{"compound": "monoclinic C10H8BrNO3", "space_group": "P21", "method": "r²SCAN+rVV10", "distance to the next valence band [eV]": 0.10}
{"compound": "rhombohedral Rb6PbBr8", "space_group": "R-3", "method": "r²SCAN+rVV10", "distance to the next valence band [eV]": 0.18}
{"compound": "monoclinic HgCdIn2I4", "space_group": "C2/m", "method": "r²SCAN+rVV10", "distance to the next valence band [eV]": 0.97}
{"compound": "tetragonal K5La4Si4O16F", "space_group": "I-4", "method": "DFT (r2SCAN)", "distance to the next valence band [eV]": 0.00}
{"compound": "monoclinic TlAuPSe2S", "space_group": "C2/m", "method": "r²SCAN+rVV10", "distance to the next valence band [eV]": 0.48}
{"compound": "triclinic C13H12Br2N2Zn", "space_group": "P-1", "method": "r²SCAN+rVV10", "distance to the next valence band [eV]": 0.34}
{"compound": "C12H22Cl2MgN10O6", "space_group": "P-1", "method": "r²SCAN+rVV10", "distance to the next valence band [eV]": 0.29}
{"compound": "Sr2Sb2O7 weberite", "method": "DFT (r2SCAN)", "distance to the next valence band [eV]": 0.11}